Formula & Symmetry & System & Functional & Remark & Result \\
\hline
PtPd$_{2}$Te$_{6}$ & - & film with its surfaces parallel to the (11-20) planes, ~10 Å thick ({10-10} of the parent hexagonal lattice), outermost Te replaced by Se & PBEsol & - & density of states within about 0.2 eV of the Fermi level 0.479 states/eV per atom \\
Hf$_{4}$TiN$_{5}$ & #87 & (110)-oriented surface, t$_{film}$ = 5.0 Å & r2SCAN+D3(BJ) & - & density of states within about 0.2 eV of the Fermi level 0.435 states/eV per atom \\
Mn$_{2}$FeCo & #160 & (11-20)-oriented surface, t$_{film}$ = 3.6 Å & r2SCAN & - & density of states within about 0.2 eV of the Fermi level 0.676 states/eV per atom; spin polarisation near the Fermi level -50.73 %; largest spin moment on one atom 4.076 μB \\
FeRh$_{5}$Ga$_{4}$ & #123 & (110)-oriented surface, t$_{film}$ = 8.4 Å & r2SCAN & - & density of states within about 0.2 eV of the Fermi level 0.442 states/eV per atom; spin polarisation near the Fermi level -6.02 %; largest spin moment on one atom 3.504 μB \\
Ba$_{4}$PdAu & #15 & (001)-oriented surface, t$_{film}$ = 12.7 Å & optB88-vdW & - & density of states within about 0.2 eV of the Fermi level 0.751 states/eV per atom \\
AuCuZn2 & Pmmn & (100) surface, 11.0 Å film & MVS & - & density of states within about 0.2 eV of the Fermi level 0.312 states/eV per atom \\
Ti3Mo2Zn & - & (101) film, about 9 Å thick ({310} on the underlying cubic axes) & vdW-DF-cx & - & density of states within about 0.2 eV of the Fermi level 1.084 states/eV per atom \\
YIr4Ga6 & I-42m & (001) surface, 4.6 Å film & HSE06 & - & density of states within about 0.2 eV of the Fermi level 0.515 states/eV per atom \\
KRh$_{2}$P$_{2}$ & #139 & (101)-oriented surface, t$_{film}$ = 7.4 Å & vdW-DF3-opt1 & - & density of states within about 0.2 eV of the Fermi level 0.705 states/eV per atom \\
Sc$_{4}$FeGa & - & film with its surfaces parallel to the (010) planes, slab thickness of about 12 Å, surface indexed in the ordered cell & PBEsol & - & density of states within about 0.2 eV of the Fermi level 1.027 states/eV per atom \\
V$_{4}$MoPt$_{5}$ & #123 & - & vdW-DF3-opt2 & - & density of states within about 0.2 eV of the Fermi level 0.767 states/eV per atom \\
NbSn$_{2}$ & #139 & (001)-oriented surface, t$_{film}$ = 18.5 Å & SOGGA & - & density of states within about 0.2 eV of the Fermi level 0.481 states/eV per atom \\
W$_{4}$Mo & #87 & - & HSE06 & - & density of states within about 0.2 eV of the Fermi level 0.338 states/eV per atom \\
La$_{2}$NiGa$_{10}$ & #139 & (101)-oriented surface, t$_{film}$ = 8.5 Å & PBEsol & - & density of states within about 0.2 eV of the Fermi level 0.403 states/eV per atom \\
PtAgCu2 & P4/mmm & (110) surface, 3.9 Å film & PBEsol & doubtful & density of states within about 0.2 eV of the Fermi level 0.466 states/eV per atom \\
La$_{4}$AuBr$_{5}$ & #12 & (010)-oriented surface, t$_{film}$ = 8.1 Å & HSE06 & - & density of states within about 0.2 eV of the Fermi level 0.419 states/eV per atom \\
Sr$_{5}$Au$_{4}$Ge & #123 & - & r2SCAN & - & density of states within about 0.2 eV of the Fermi level 0.622 states/eV per atom \\
NiAl$_{5}$ & #123 & (110)-oriented surface, t$_{film}$ = 9.9 Å & r2SCAN & - & density of states within about 0.2 eV of the Fermi level 0.388 states/eV per atom \\
Zr2TaRh & P4/mmm & (110) surface, 7.0 Å film & LDA & - & density of states within about 0.2 eV of the Fermi level 1.440 states/eV per atom \\
IrGaAl$_{4}$ & #141 & (010)-oriented surface, t$_{film}$ = 4.2 Å & HSE06 & - & density of states within about 0.2 eV of the Fermi level 0.370 states/eV per atom \\
IrSnS$_{4}$ & #12 & 2D sheet, 1L nanosheet & r2SCAN+SOC & - & density of states within about 0.2 eV of the Fermi level 0.790 states/eV per atom \\
SrCuSn$_{2}$ & - & film with its surfaces parallel to the (001) planes, thickness of about 9 Å, with substitution of the outermost Sn by Al & r2SCAN & - & density of states within about 0.2 eV of the Fermi level 0.436 states/eV per atom \\
Au3Sb2 & R-3m & (11-20) surface, 5.9 Å film & PBEsol & - & density of states within about 0.2 eV of the Fermi level 0.487 states/eV per atom \\
ScAuAg & #129 & (100)-oriented surface, t$_{film}$ = 5.3 Å & r2SCAN & - & density of states within about 0.2 eV of the Fermi level 0.743 states/eV per atom \\
SrSc$_{4}$Ni$_{5}$ & #123 & (110)-oriented surface, t$_{film}$ = 4.5 Å & r2SCAN+rVV10 & - & density of states within about 0.2 eV of the Fermi level 0.767 states/eV per atom \\
Ag$_{5}$Cu$_{4}$ & #164 & - & PBEsol & - & density of states within about 0.2 eV of the Fermi level 0.279 states/eV per atom \\
NbS$_{2}$ (niobium disulfide) & #160 & - & PBEsol & - & density of states within about 0.2 eV of the Fermi level 0.661 states/eV per atom \\
Nb$_{2}$RhS$_{6}$ & #12 & 2D sheet, 2L & rVV10 & - & density of states within about 0.2 eV of the Fermi level 0.310 states/eV per atom \\
Ba3LaO4 & I4/mmm & (100) surface, 10.7 Å film & PBEsol & - & density of states within about 0.2 eV of the Fermi level 0.394 states/eV per atom \\
Co$_{2}$Al$_{3}$ & #139 & (001)-oriented surface, t$_{film}$ = 14.1 Å & LDA & - & density of states within about 0.2 eV of the Fermi level 0.410 states/eV per atom; spin polarisation near the Fermi level 29.27 %; largest spin moment on one atom 0.623 μB \\
Rh2In3 & - & (0001) film, about 11 Å thick, with Al for the outermost In & SCAN+rVV10 & - & density of states within about 0.2 eV of the Fermi level 0.495 states/eV per atom \\
TaAu5 & P-62m & - & r2SCAN+SOC & - & density of states within about 0.2 eV of the Fermi level 0.345 states/eV per atom \\